[PBEsol] rhombohedral Al4IrNi2Ru (11-20) (R-3m, no. 166), t_film = 6.2 Å: WF = 4.89 eV
[r2SCAN] MoAl4 (Cm), Ni substituting for Al (site 2 of 7), 1 in 24 (remark: doubtful: it includes the strain energy of another functional's geometry): substitutional energy = 1.46 eV
[PET-OMat-S (machine-learned potential)] monoclinic FeNb5 (C2/m, no. 12): Debye temperature from elastic constants = 270.6 K
[LDA] Ca2HgI4 (R-3m), sheet, 2 layers: electron band mass = 0.50 m0
[HSE06] Ba3Mg2As4 (C2/m), (010) surface, 4.5 Å film: computed band gap E_g = 1.02 eV
[r2SCAN+SOC] hexagonal B2Hf, Te substitutional on B, 1-in-16 replacement: density of states within about 0.4 eV of the Fermi energy = 0.257 states/eV per atom
[SevenNet-l3i5 (machine-learned potential)] Hf2TiGa2 (P4/mbm), Li substituting for Ga, 1 in 12: substitutional energy = 2.06 eV
[HSE06] cubic HfPdRhSn (F-43m, no. 216), neutral vacant Hf site, 32-atom supercell, referenced to the pure elements (remark: doubtful: it includes the strain energy of another functional's geometry): formation energy = 2.46 eV
[r2SCAN] Hf5MnSb2 (I4/mcm): density of states within about 0.4 eV of the Fermi energy = 0.738 states/eV per atom, DOS spin polarization near E_F = 16.58 %, largest on-site spin moment = 2.190 μB
[HSE06] rhombohedral F6HgNi (R-3, no. 148), Ir substitutional on Ni, 1-in-4 replacement: computed energy separation between the highest filled and lowest empty states = 0.952 eV, net spin magnetic moment per cell = 1 μB, largest on-site spin moment = 0.790 μB
[LDA] rhombohedral InNbO3 (R-3, no. 148), 2D sheet, 1-layer slab: ionization potential = 5.59 eV
[PBEsol] tetragonal Al2CoFe (P4/mmm, no. 123), Ir substitutional on Co, 1-in-8 replacement: substitutional energy = -0.56 eV
[r2SCAN] orthorhombic AlBi4InSr2 (Pmma, no. 51): a = 7.060 Å, b lattice parameter = 4.819 Å, lattice constant c = 14.38 Å, crystallographic density D_x = 7.829 g/cm³, average nearest-neighbor distance = 3.432 Å, avg. distance from In to its 12 NNs = 3.567 Å
[v2-sregTM] V2MoO6 (P42/mnm): density of states within about 0.4 eV of the Fermi energy = 0.609 states/eV per atom
[PBEsol+D3(BJ)] monoclinic AlAs5BGa3 (Cm, no. 8): hole effective mass (harmonic mean over directions) = 0.130 m0
[HSE06] trigonal AuCuIn2Sn4 (P3m1, no. 156), neutral Cu-on-Sn antisite defect (next to 3 Au and 3 In), 32-atom supercell, referenced to the pure elements (remark: doubtful: it includes the strain energy of another functional's geometry): formation energy = 0.20 eV